bare Mo(110), reaction [C4H9S]* + HfCl4 → Cl* + [C4H9S]HfCl3 at a full inhibitor layer of butanethiol (bound by BuSH → C4H9S* + ½ H2; 5.9 per nm²), 1.54 nm² cell
functional: optB88-vdW//r²SCAN+rVV10
remark: not checked against measurements
reaction energy from the separated reactants to the separated products: 2.59 eV

surface reaction BH3(ads) + F(ads) → BH2(ads) + HF(ads) on Ru(0001)
functional: r²SCAN+rVV10//rev-vdW-DF2
remark: not checked against measurements
reaction energy with each species adsorbed separately: 1.00 eV

amorphous SiO2 with a methylated surface, used as a model of SiOCH, having 2.8 Si-CH3 and 1.4 OH per square nanometer, reaction Ru(PhEt)(Et-chd) → Ru(PhEt)* + Et-chd (Ru(PhEt)(Et-chd) = (1-ethyl-1,4-cyclohexadiene)(ethylbenzene)ruthenium) at a full inhibitor layer of butylphosphonic acid (bound by BuPO3H2 + OH* → PC4H10O3* + H2O; 0.7 per nm²), cell footprint 1.45 nm²
functional: optB88-vdW//r²SCAN+rVV10
remark: not checked against measurements; one patch of a glass that a learned potential made; the slab may have a lower form
reaction energy from the separated reactants to the separated products: 3.11 eV